compound & symmetry & theory & result \\
\hline
LaCuOTe & P4/nmm & r2SCAN+rVV10 & net moment 0.00 μB per atom \\
RbMoBr6 & R-3m & r2SCAN+rVV10 & density 4.33 g/cm³; energy above competing phases 31 meV/atom; cohesive energy 2.90 eV/atom \\